Calculated properties

Formula & Symmetry & Functional & Result \\
\hline
TiMo3 & Fm-3m, #225 & PBE & density of states within about 0.4 eV of the Fermi energy 0.805 states/eV per atom; highest zone-center phonon frequency of the computed cell 298.0 cm-1 \\
SnSTe & P-6m2 & r2SCAN+SOC & density of states within about 0.4 eV of the Fermi energy 0.586 states/eV per atom \\